First-principles data

DFT (r2SCAN) gives monoclinic Tl2PdCr2S6 (C2/m, No. 12) an average volume per atom of 21.9 Å^3/atom.

DFT (r2SCAN) predicts that rhombohedral Ta2GaC (R-3m, No. 166) has an interband ε2 averaged over 800–2500 nm of 36.

DFT (r2SCAN) predicts that monoclinic La3Pd4Au2 (C2/m, No. 12) has an unscreened free-carrier plasma energy ħω_p of 3.47 eV, a minimum unscreened plasma energy over polarizations of 2.91 eV, a lowest plasmon frequency of 10.30 eV, a solar-weighted absorptance of an optically thick sample of 48 %, a visible transmittance T_vis at a film thickness of 10 nm of 29 % and a width of the hyperbolic frequency range of 0.00 eV.

DFT (r2SCAN) predicts that monoclinic TaRh2Pt4 (C2/m, No. 12) has an optical reflectivity R at 450 nm of 62 %, an optical reflectivity R at 550 nm of 66 %, an optical reflectivity R at 633 nm of 69 % and an optical reflectivity R at 650 nm of 70 %.

r2SCAN shifted to the HSE06 gap predicts that monoclinic Sr2NpVO6 (P21/c, No. 14) has a principal refractive index at 589 nm (axis inclined 22° to c) of 3.35, a refractive index along the b axis at 589 nm of 3.65 and an index of refraction at 589 nm along a principal axis tilted 13° from a of 3.67.

DFT (r2SCAN) gives hexagonal NiPt5 (P-62m, No. 189) a shortest Ni–Pt distance of 2.72 angstrom and a minimum Pt–Pt interatomic distance of 2.72 angstrom.

DFT (r2SCAN) gives tetragonal Ca2Pt4CuAl3 (P-4m2, No. 115) a plasma energy of 4.18 eV, a Fermi-surface rms average of vF of 5.88 ×10⁵ m/s, a ρ·λ of 17.3 ×10⁻¹⁶ Ω m², a lowest plasma frequency ωp of 3.96 eV, a maximum Drude plasma frequency of 4.29 eV and a ρ0λ along the best axis of 15.9 ×10⁻¹⁶ Ω m².

DFT (r2SCAN) gives the 193Ir Mössbauer spectrum of IrHgIn3 (Pm-3m) an Ir isomer shift δ (vs. Ir metal) of 0.12 mm/s and an iridium quadrupole splitting Δ of 0.00 mm/s.

DFT (r2SCAN) predicts that NaPbO(AsO4) (C2/c) has an average electron effective mass of 0.47 mₑ.

DFT (r2SCAN) gives hexagonal WRu3 (P63/mmc, No. 194) an interband contribution to ε2 at 3 eV of 40 and an interband contribution to ε2 at 5 eV of 12.

DFT (r2SCAN) gives rhombohedral LaSc2Fe9 (R-3m, No. 166) a mean La Bader volume of 19.9 Å3, a mean Sc Bader volume of 11.3 Å3 and a mean Fe Bader volume of 15.3 Å3.

DFT (r2SCAN) predicts that monoclinic FePd2Pt (P21/m, No. 11) has a ⟨q_Bader⟩(Fe) of 0.90 e, a ⟨q_Bader⟩(Pd) of -0.17 e and a ⟨q_Bader⟩(Pt) of -0.56 e.